r²SCAN+rVV10 gives the (11-20) facet of hexagonal lanthanum disilicide (P6/mmm, No. 191) a surface energy γ of 0.9 J/m2.
r²SCAN+U predicts that triclinic V2PdO6 (P-1, No. 2) has a calculated minimum vertical gap between the valence and conduction bands of 1.00 eV.
r2SCAN predicts that D022-Ga3Ti has a density of 6.91 g cm⁻³, an E_coh of 3.70 eV/atom and a total density of states (TDOS) at EF of 0.328 per eV per atom.
r²SCAN+rVV10 gives trigonal BiMgLi7 (P3m1, No. 156) a magnetic moment of 0.0 μ_B/atom.
RPA, on RPBE's structures gives the (10-10) facet of hexagonal AlGa2Ni3 (P-6m2, No. 187) a ΔE_ads of CO at the RPA level of -1.58 eV.
r2SCAN gives a dilute Cu solute in Re2Si3 (I4/mmm) an E_sol(Cu) of 0.15 eV, a solution enthalpy ΔH_sol of Cu at the solid solubility limit of 0.15 eV, a ΔV_rel(Cu) of -0.5 Å^3 and a solution enthalpy difference (at saturation minus from the element) of 0.00 eV.
r2SCAN predicts that cubic pyrochlore calcium pyroniobate has a lowest E_f (antisite pair) of 0.75 eV.
r²SCAN+rVV10 predicts that hexagonal Tc3Mo3Rb2Sb3Se3 (P-6, No. 174) has a magnetic moment of 0.0 μ_B/atom.